Q: What does optB88-vdW give for C₆H₆IP (P2₁/m) (-2.4% uniaxial strain along [010], other dimensions held)?
A: The CBM effective mass is 1.16 m_0.

Task: estimate the DD-RSH-CAM result for Y6WO12 (R-3) (at 8 GPa).
Answer: calculated direct gap Eg,dir 5.498 eV and median optical transition energy E_med 11.76 eV

Task: estimate the DFT-PBEsol result for BaFeO₂H (P4/mmm).
Answer: density of states within about 0.2 eV of the Fermi energy 0.430 states/eV per atom, degree of spin polarisation around EF -46.75 %, Hill shear modulus 83.67 GPa, E_VRH 205.0 GPa, elastic constant C11 238.9 GPa and elastic constant C12 72.12 GPa

Q: What does DFT-HSE06 give for ZrTaAl (P6₃/mmc)?
A: The density of states within about 0.2 eV of the Fermi energy is 0.236 states/eV per atom.

Task: estimate the DFT-PBEsol result for hexagonal SrNiO₃ (+2.4% biaxial strain in the (11-20) plane) (remark: doubtful).
Answer: direction-averaged hole mass mh (harmonic mean) 3.409 m_0

Q: What does DFT-PBEsol give for Sc₄SSe₅ (C2/m) (+2.4% uniaxial strain along [100], other dimensions held)?
A: The ΔE vs. the undeformed cell is 3.983 meV atom⁻¹ and the uniaxial stress (+ tensile, − compressive) is 2.510 GPa.

Task: estimate the DFT-PBEsol result for Pb₅ZnSTe₅ (P3m1).
Answer: CBM effective mass 0.40 m_0

Task: estimate the DFT-HSE06 result for NaFe₂BiO₆ (R3) (spins alternating (0001) planes).
Answer: maximum local spin moment 4.108 μB

Q: What does HSE12 give for TaMo₁₅ (Pm3̄m) (+1.5% biaxial strain in the (001) plane)?
A: The calculated band gap Eg is 0.0 eV.

Q: What does DFT-PBEsol give for ScTa6Nb2 (P-3m1) (remark: doubtful)?
A: The density of states within about 0.2 eV of the Fermi energy is 1.249 states/eV per atom.

Q: What does PET-OMAD-S (machine-learned potential) give for HgCd₆S₃Se₄ (R3m)?
A: The lowest optical phonon frequency at Γ (imaginary shown as negative) is -53.29 cm-1.

Task: estimate the DFT-PBEsol result for Ge₃PbC₄ (Pm).
Answer: density of states within about 0.2 eV of the Fermi energy 0.260 states/eV per atom

Task: estimate the v2-sregTM result for MgCu2WN4 (I-42m) (+3% uniaxial strain along [100], other dimensions held).
Answer: density of states within about 0.2 eV of the Fermi energy 0.689 states/eV per atom

Task: estimate the PET-OMat-S (machine-learned potential) result for Hf₃Zr₃VBi₂ (P6̄2m).
Answer: lowest optical phonon frequency at Γ (imaginary shown as negative) 57.88 cm-1

Task: estimate the r2SCAN+rVV10 result for RuCo₅ (P6̄2m).
Answer: magnetization M 1.7 Bohr magnetons per atom

Task: estimate the DFT-HSE06 result for AlB₄N₅ (I4̄) (-1.5% uniaxial strain along [001]).
Answer: calculated direct gap Eg,dir 6.271 eV, direction-averaged hole mass mh (harmonic mean) 0.594 m_0, ΔE vs. the undeformed cell 2.646 meV atom⁻¹ and uniaxial stress (+ tensile, − compressive) -8.249 GPa

Q: What does DD-RSH-CAM give for CSe₂ (Pnma)?
A: The calculated band gap Eg is 4.4 eV.

Q: What does MS-B86bl give for Ti₂PtAl₃ (P6₃/mmc) (+3% biaxial strain in the (0001) plane, other dimensions held)?
A: The density of states within about 0.4 eV of the Fermi energy is 0.565 states/eV per atom, the degree of spin polarisation around EF is -13.16 % and the maximum local spin moment is 1.004 μB.

Task: estimate the DFT-PBEsol result for CrMnPt₆ (P4/mmm) (+2% biaxial strain in the (110) plane, other dimensions held) (remark: doubtful).
Answer: ΔE vs. the undeformed cell 19.74 meV atom⁻¹

Task: estimate the MACE-MPA-0 (machine-learned potential) result for PbSi₅ (Fmm2).
Answer: atomic volume 25 Å^3/atom

Q: What does SevenNet-0 (machine-learned potential) give for IrPt₈ (I4/mmm)?
A: The atomic volume is 16 Å^3/atom.

Task: estimate the MACE-MPA-0 (machine-learned potential) result for SrNiIn (Pnma).
Answer: ΔEf -0.3 eV atom⁻¹

Q: What does DFT-PBEsol give for HfTiMo₂Si₄ (Pmm2) (at 6 GPa)?
A: The atomic volume is 15 Å^3/atom.

Task: estimate the PET-OMat-S (machine-learned potential) result for Cu₂CrGeSe₄ (I4̄2m).
Answer: incompressibility 58 GPa